## Si dangling bond back-bonded to two O atoms and one Si atom near the SiO2/Si0.75Ge0.25(110) interface (Si0.75Ge0.25 strained to Si), 1.4 Å into the amorphous SiO2 from interface 1, total charge 0, reaction: Si• + NH3 → Si-NH2 + H
RPBE + transition-state theory with a kT/h prefactor results
remark: one path at one site in one model; the bonds that change differ from those named; the released atom ends up bonded, not free; only one step of a longer route, starting from an intermediate; not checked against measurements
log10 k_−1 (k_−1 in s⁻¹, reverse step, ZPE-corrected) at 125 °C: 6.7
log10 k_−1 (k_−1 in s⁻¹, reverse step, ZPE-corrected) at 400 °C: 9.5

## O-vacancy defect near the interface between SiO2 and Si(001), 5.9 Å into the amorphous SiO2 from interface 1, total charge 0, reaction: Si-Si + a free H atom → Si• + H-Si, or a bridge of H
r2SCAN + transition-state theory with a kT/h prefactor results
remark: one path at one site in one model; more than one step, with one saddle converged; r2SCAN's zero-point terms may not suit the hybrids; not checked against measurements
log10 k_−1 (k_−1 in s⁻¹, reverse step, ZPE-corrected) at 125 °C: 2.4
log10 k_−1 (k_−1 in s⁻¹, reverse step, ZPE-corrected) at 400 °C: 6.9